Calculated properties

Formula; Space group; System; Theory; Remark; Formation energy [eV]
MgCdSn4O6; Cm; neutral O vacancy (next to 1 Cd, 1 Mg and 2 Sn), 36-atom cell, from the pure elements; HSE06+D3(BJ); doubtful: it includes the strain energy of another functional's geometry; 4.12
orthorhombic MgZn₃Sn₂O₈; Imm2, no. 44; neutral V(Zn) (6-fold site), 28-atom cell, from the pure elements; DFT-LDA; doubtful: it includes the strain energy of another functional's geometry; 6.22
Ti4InBiN2; P-6m2; neutral Bi-on-Ti antisite (site 2 of 2), 32-atom cell, from the pure elements; HSE06 hybrid DFT; doubtful: it includes the strain energy of another functional's geometry; 5.10
triclinic Li₂TlMnBr₆; P-1, no. 2; neutral Liᵢ, 30-atom cell, from the pure elements; HSE06 hybrid DFT; doubtful: it includes the strain energy of another functional's geometry; -3.01